Simulation summary

formula & space group & system & theory & remark & result \\
\hline
Cu (111), bare & - & reaction [C2H5O]* + RuCp2 → C5H5* + [C2H5O]Ru(C5H5) (RuCp2 = bis(cyclopentadienyl)ruthenium) at a full inhibitor layer of ethanol (bound by EtOH → C2H5O* + ½ H2; 4.7 per nm²), 1.48 nm² supercell, gas pressure 10 Pa & transition-state theory on rev-vdW-DF2//r2SCAN+rVV10 & not checked against measurements; a lower path may exist; an inhibitor lifts off the surface, over an unknown barrier; from a constrained structure, not a true saddle; the true top may be higher; with estimated vibrations & log10 of net reaction events per site per second at 150 °C, disregarding competing reactions -29.3; log10 of net reaction events per site per second at 250 °C, disregarding competing reactions -23.6; log10 of net reaction events per site per second at 350 °C, disregarding competing reactions -19.8 \\
hexagonal BaAg5 & P6/mmm & crystal structure from r2SCAN & HSE06 + Boltzmann transport with a constant relaxation time & the same calculation in r2SCAN missed its lab check on Hall coefficients for a constant mean free path; a component's sign depends on the scattering that is assumed; so anisotropic that a polycrystal's value can lie far from the mean & weak-field ordinary Hall coefficient at 295 K with the magnetic field along the a axis 0.490 ×10⁻¹⁰ m³/C; low-field ordinary R_H (295 K, H ∥ c) -5.04 ×10⁻¹⁰ m³/C; orientation-averaged normal Hall coefficient at 295 K (low field, negative for n-type conduction) -1.35 ×10⁻¹⁰ m³/C \\
rhombohedral YOF & - & Si substitutional on O & r2SCAN & - & number of unpaired electrons (q = +6) 0.0; number of unpaired electrons (q = +2) 0.0; number of unpaired electrons (q = +1) 1; number of unpaired electrons (q = 0) 0.0; number of unpaired electrons (q = -1) 1; number of unpaired electrons (q = -2) 0.0 \\
surface reaction CH2(ads) + O(ads) → CH(ads) + OH(ads) on Mo(321) & - & - & harmonic transition-state theory on optB88-vdW//rev-vdW-DF2 & the same calculation in rev-vdW-DF2 missed its lab check on barriers & log10 of the forward rate constant in s⁻¹ at 200 °C, per site at unit coverages 2.8; log10 of the forward rate constant in s⁻¹ at 300 °C, per site at unit coverages 4.5; log10 of the forward rate constant in s⁻¹ at 400 °C, per site at unit coverages 5.7; 300 °C reverse rate constant per site at unit coverages, log10(k/s⁻¹) 5.6 \\
gas-phase reaction YCp3(thf) → YCp3 + THF & - & thf: tetrahydrofuran & a collision-limit estimate on ωB97M(2)//PBE0-D3(BJ) & not checked against measurements; at the collision or kT/h limit & upper-bound log10 k(p→∞) at 400 °C, with k in s⁻¹ 13.1 \\
otherwise Cl-terminated Si(001)-(2×1) & - & reaction BCl3(g) → BCl2* + Cl* (dissociative adsorption) at the two atoms of one dimer (bare Si and bare Si), periodic cell with a 2.36 nm² cross section & transition-state theory on r2SCAN+rVV10 & this method missed its lab check on barriers; a barrierless path may exist & log_10 r for barrier crossing from the gas phase (r in s⁻¹ per unoccupied site, p = 1 Torr, T = 400 °C) 2.8; log_10 r for barrier crossing from the gas phase (r in s⁻¹ per unoccupied site, p = 1 Torr, T = 600 °C) 2.7; log_10 r for barrier crossing from the gas phase (r in s⁻¹ per unoccupied site, p = 1 Torr, T = 800 °C) 2.6; log_10 r for barrier crossing from the gas phase (r in s⁻¹ per unoccupied site, p = 1 Torr, T = 1000 °C) 2.6; log10 surface reaction rate constant (s⁻¹, from the adsorbed state, 400 °C) 11.1; log10 surface reaction rate constant (s⁻¹, from the adsorbed state, 600 °C) 11.3 \\
SiO2(101) (α-cristobalite, single SiOH: 4.9 nm⁻²) & - & C atom (in C7H5O2Ru; bonded to H, 2 C and Ru; one of 5 alike) of the adsorbed product of the step O-H* + RuCpEt(CO)2 → O-Ru(C5H5)(CO)2* + C2H6, adsorption density 0.61 nm⁻² & PBEsol ΔSCF on r2SCAN+rVV10 geometries & its lab check passed, but had no case like this; the product may have lower forms & C 1s core-electron binding energy (CEBE) from the adsorbate-free substrate's vacuum level on a scale anchored to one measured line 291.40 eV \\
GeH4/Ru(0001), clean surface & - & coverage 0.99 per nm², reacted: split into GeH (on Ru) and 3 × H (on Ru), 3 Ge-H bonds opened & vdW-DF2 & - & length of the shortest adsorbate-to-surface Ge-Ru bond 2.51 Å \\
Ruddlesden-Popper form of Ca3Sn2O7 & - & stress-free, space group Cmc21 & r2SCAN+rVV10 & not checked against measurements & O-projected weight of the valence band edge 0.93; O contribution to the conduction band minimum 0.48; Sn contribution to the conduction band minimum 0.37; Ca contribution to the conduction band minimum 0.15 \\
Ti adatom, S side, on free-standing monolayer Janus 2H-MoSSe & - & - & dielectric-dependent range-separated hybrid r2SCAN & - & largest stable q (signed) 2 e; q_min (stable charge states) 0.00 e \\
single H2O molecule on freestanding graphene with a pore formed by removing one six-carbon ring and substituting O for the 6 edge atoms & - & activated complex for permeation & r2SCAN+rVV10 & - & pore dilation (average lateral displacement of the closest sheet atoms away from the guest species) 0.01 Å; max. atomic displacement (sheet) 0.02 Å; deformation energy E_def of the sheet 0.01 eV; total magnetization 0.00 Bohr magnetons \\
amorphous InGaZnO_x (In/Ga/Zn molar ratio 1/3/2) & - & O atom (neighbours Zn at 1.96 Å (which has 5 O), Zn at 2.05 Å (5 O), Zn at 2.05 Å (5 O), In at 2.11 Å (6 O)), melt-quench model no. 3, without defects, 1 eV smearing, energy calibration from the experimental ZnO peak position & r2SCAN with a full core hole & not checked against measurements; a learned potential made the glass & O K-edge XAS peak cross-section (1st of 3 peaks) 1.13 Mb; oxygen K-edge photoabsorption cross section at peak 2 of 3 0.59 Mb; O K-edge NEXAFS cross section at the 3rd of 3 maxima 0.76 Mb \\
amorphous InGaZnO_x (In/Ga/Zn molar ratio 3/2/1) & - & O atom (neighbours Ga at 2.00 Å (which has 5 O), In at 2.06 Å (6 O), In at 2.11 Å (6 O), In at 2.20 Å (6 O)), defect-free, melt-quenched sample 2 & LAK ΔSCF on r2SCAN geometries & not checked against measurements; a learned potential made the glass & E_B(O 1s) − ⟨E_B(O 1s, defect-free film)⟩ 0.11 eV \\
an isolated pair of neutral Cs and Tl atoms & - & lowest electronic state found, the interaction energy over the bare nuclei's repulsion & scalar-relativistic r2SCAN & not checked against measurements; lacks spin-orbit coupling, which matters here & screening function χ at an internuclear separation of 1.2 Å 0.00306; screening function χ at an internuclear separation of 1.3 Å 0.00223; screening function χ at an internuclear separation of 1.4 Å 0.00165; screening function χ at an internuclear separation of 1.5 Å 0.00123; screening function χ at an internuclear separation of 1.6 Å 0.000921; screening function χ at an internuclear separation of 1.8 Å 0.000520 \\
F/a-Al2O3 at 7.2 F atoms nm⁻² & - & O atom (bonded to N, and to Al of the surface) of intact adsorbed N2O, adsorption density 0.90 nm⁻² & r2SCAN+rVV10 & one small patch, and a learned potential made the glass; the surface is metastable, as it has a lower form & bond length d(O-N) 1.20 Å; adsorbate–surface O–Al bond length 2.11 Å; height relative to the topmost heavy atom of the surface before adsorption 0.2 Å \\
amorphous InGaZnO4 quenched at 270 K/ps & - & O atom (bonded to 3 In and 1 Zn; 3.12 Å from the defect) at interstitial H (charge -1; as a hydroxyl; nearest metals Zn at 2.6 Å, In at 2.7 Å, In at 2.7 Å, In at 2.7 Å and In at 2.9 Å) & HSE06 on r2SCAN geometries & such values missed their lab check; a learned potential made the glass; it may ionize in a larger cell; metals trap two of the electrons, and in HSE06 such forms are almost never as stable as charge +1 & ¹⁷O QCC (C_Q) -2.56 MHz \\
tetragonal MoSi2 & I4/mmm & (001) facet, outer planes as cut: Si/Si/Mo/Si at depths of 0.0/1.3/2.6/3.9 Å, axes: 3.2 × 3.2 × 7.9 Å & optB88-vdW//rev-vdW-DF2 & not checked against measurements & surface energy γ (at mid-range chemical potentials) 2.9 J/m^2 \\
H2* + I* → HI* + H* step on the Al/Sc-terminated (111) facet of Al3Sc & - & - & rev-vdW-DF2 & not checked against measurements & surface reaction energy ΔE, each adsorbate in its own cell 1.25 eV \\
gas-phase ion-pair formation e⁻ + TiEtCl → TiEt⁺ (rearranged) + Cl⁻ + e⁻ & - & - & ωB97M-V//ωB97X-D3(BJ) & not checked against measurements & thermochemical threshold at 0 K 7.34 eV \\
the aqueous cleavage of the Si-N bond of Si(NH2)2(OH)-NHSiH3 (a cluster model of silicon nitride) by water (helped by H2PO4⁻) & - & 3 further explicit waters, etchant at 1 mol/L, associative path & r2SCAN-D4/SMD//B3LYP-D4 & this method missed its lab check & relative free energy ΔG of the adduct INT3 at 25 °C with the separated reactants as reference -19.5 kJ mol⁻¹; G_rel of the 4th intermediate (adduct, 25 °C, separated reactants as reference) -40.7 kJ mol⁻¹; G_rel of the 5th TS (Si-O bond scission, T = 25 °C, referenced to separated reactants) 1.2 kJ mol⁻¹; free-energy difference at 25 °C (fifth intermediate, an adduct, minus separated reactants) -41.5 kJ mol⁻¹; Gibbs energy of the sixth transition state relative to the separated reactants (H transfer, 25 °C) -18.7 kJ/mol; Gibbs energy at 25 °C of the sixth reaction intermediate (adduct) minus that of the separated reactants -17.5 kJ mol⁻¹ \\
gas-phase dissociative attachment (e + GeCl3(O2CH) → O2CH + GeCl3⁻) & - & - & r2SCAN-D4//ωB97X-D3(BJ) & not checked against measurements & thermochemical threshold at 0 K -0.30 eV \\
c-BAs & - & Mo substitutional on B, net charge: +1, unpaired electrons: 2, free-carrier scattering omitted & HSE06 (partly with r2SCAN force constants) + T-matrix and Boltzmann transport & the same calculation in r2SCAN missed its lab check on dopants that give free carriers; leaves out scattering by the defect's spin or reorientation; from a small supercell, whose images affect the defect strongly & defect density required to reduce the lattice thermal conductivity by 10% at 300 K 3.5e+17 per cm³; defect density required to reduce the lattice thermal conductivity by 50% at 300 K 3.7e+18 per cm³ \\
amorphous In-Ga-Zn oxide (In:Ga:Zn = 2:1:1) & - & O atom (bonded to 3 In and 1 Zn; 3.69 Å from the defect) at an O vacancy holding one H (charge +1; as H on metal; the missing O was bonded to 1 In and 2 Ga; nearest metals In at 1.9 Å, Ga at 2.4 Å, Ga at 2.7 Å, Zn at 3.2 Å and Zn at 3.3 Å) & r2SCAN & such values missed their lab check; a learned potential made the glass; the sign means little, as η is near 1 & ¹⁷O QCC (C_Q) -2.72 MHz; quadrupolar asymmetry parameter η_Q 1 \\
the reaction CH2* → CH* + H* on Rh(211) & - & - & rev-vdW-DF2 & this method missed its lab check & forward barrier E_a,fwd, referenced to the adsorbed reactant 0.22 eV \\
gas-phase dissociation Ru(acac)(CO) → Ru(CO) + acac & - & acac: acetylacetonato & ωB97M-V//ωB97X-D3(BJ) & not checked against measurements & energy required to break the bond at T = 0 K 3.81 eV \\
•Si≡Si3 defect near the Al2O3/Si(001) interface & - & 0.9 Å into the Si from interface 1, the upper (001) face of Si against Al2O3, total charge 0, reaction: Si-H → bare Si + H in a nearby bond & HSE06 + transition-state theory with a kT/h prefactor & one path at one site in one model; the atom ends bonded to another, not bare; the products have a lower arrangement; this method missed its lab check & log10(k_rev/s⁻¹) with zero-point energy correction at 125 °C 7.4; log10(k_rev/s⁻¹) with zero-point energy correction at 400 °C 9.9 \\
beta-Ga2O3 & - & Mn substitutional on Ga, Wyckoff position 4i, 6-fold coordinated by O, average bond length 2.00 Å & DD-RSH-CAM & this charge state isn't settled & r_min(Mn–O), charge state q = +4 1.85 Å; off-centre displacement of the Mn atom at charge +4 0.06 Å; r_min(Mn–O), charge state q = +2 1.87 Å; off-centre displacement of the Mn atom at charge +2 0.05 Å; r_min(Mn–O), charge state q = +1 1.87 Å; off-centre displacement of the Mn atom at charge +1 0.05 Å \\
clean TiN(100) surface & - & reaction [C5H9O2]* + MoO2Cl2 → Cl* + [C5H9O2]MoO2Cl* at a full inhibitor layer of pivalic acid (bound by tBuCOOH → C5H9O2* + ½ H2; 3.9 per nm²), less one molecule per cell,, lateral cell area: 1.78 nm² & optB88-vdW//r2SCAN+rVV10 & not checked against measurements; a higher saddle may lie on the way; an unconfirmed saddle; other bonds change too; the adsorbed precursor is ionized, so this holds only at about one per cell & activation barrier from the adsorbed state 2.19 eV \\
gaseous AlH2(NH2) & - & name: amidodihydridoaluminium & binary-encounter-Bethe (BEB) theory on Hartree-Fock orbitals with an ωB97M-V threshold & not checked against measurements & total cross section for ionization by electron impact at 12 eV 0.287 Å²; total cross section for ionization by electron impact at 15 eV 1.20 Å²; total cross section for ionization by electron impact at 20 eV 2.80 Å²; total cross section for ionization by electron impact at 30 eV 4.88 Å²; total cross section for ionization by electron impact at 50 eV 6.30 Å²; total cross section for ionization by electron impact at 70 eV 6.46 Å² \\
bare TiN(100) surface relative to an amorphous Si3N4 surface with NH2 and NH densities of 4.3 and 4.3 nm⁻² & - & initial uptake of (2,4-dimethylpentadienyl)(ethylcyclopentadienyl)ruthenium after the inhibitor ethanol (100 Pa; a layer with a one-molecule gap in each cell wherever it stays), under 10 Pa of precursor & transition-state theory on optB88-vdW//r2SCAN+rVV10 (no better than guessing on published processes) & r2SCAN+rVV10 missed its lab check on sticking probabilities; first steps on ideal surfaces, not a film's selectivity; one patch of a glass that a learned potential made; the limits are for a further step that takes 1 s or no time; the slab has a lower form; this approach missed its lab check on selectivity; uptake on Si3N4 is rough; uptake on TiN(100) is rough & lower limit of log10 of the uptake rate on TiN(100) over that on Si3N4 at 150 °C -40.2; upper bound of the log10 uptake-rate ratio of TiN(100) to Si3N4 at 150 °C -32.2 \\
zinc blende GeSi & - & Ba substitutional on Ge & DD-RSH-CAM & a further charge may be stable; a charge may not be stable & q_min (lowest stable charge state) -2 e \\
4H-SiC & - & Hf substitutional on Si, 4H, Si(k) site, neutral charge state & r2SCAN + T-matrix & not checked against measurements & resonance frequency for phonon scattering 3.3 THz \\